First-principles data

## aqueous cleavage of the Si-N bond of Si(NHSiH3)2F-NHSiH3 (a cluster model of silicon nitride) by NH2OH (by its O), 3 additional explicit H₂O, etchant at 1 mol L⁻¹, associative reaction path
LC-ωPBE-D3(BJ)/SMD//B3LYP-D4 results
remark: this method missed its lab check
Gibbs free energy of association of the separated reactants into the reactant complex at 25 °C: 30.5 kJ mol⁻¹
Gibbs free energy of the first transition state (Si-O bond formation) relative to the separated reactants at 25 °C: 46.7 kJ mol⁻¹
ΔG for forming the first intermediate, an adduct, from the separate reactants at 25 °C: 23.6 kJ mol⁻¹
TS2 free energy referenced to the free reactants (H-transfer step, T = 25 °C): 65.8 kJ mol⁻¹
second-intermediate free energy referenced to the free reactants (adduct, 25 °C): 30.6 kJ mol⁻¹
G(INT3, adduct) − G(separated reactants) at 25 °C: 26.3 kJ mol⁻¹

## substitutional N on one Si site 2.7 Å below the Si-terminated IrSi(011) surface, indexed with b < a < c, N off-site after relaxation
BEEF-vdW on rescaled rev-vdW-DF2 geometries results
remark: the same calculation in rev-vdW-DF2 missed its lab check on pure metals
substitutional impurity formation energy (μ_N set by gaseous NH3 minus 3/2 H2, μ_Si by bulk solid Si): 4.55 eV
segregation energy relative to the equivalent site 4.5 Å below the surface (negative if this site is favored): -0.64 eV